DFT results

* C (Fd-3m), Al on C's site, charge +1, 2 unpaired electrons: DFT (PBEsol) (remark: rough, as its spin state depends on the k-points) dNN(Al–C) 1.76 Å, radial force constant of the shortest Al–C pair 28.7 eV/Å², interatomic distance r between Al and its 2nd–4th closest C atoms 1.81 Å, radial force constant kr between Al and each of the 2nd to 4th closest neighbouring C atoms 19.9 eV/Å²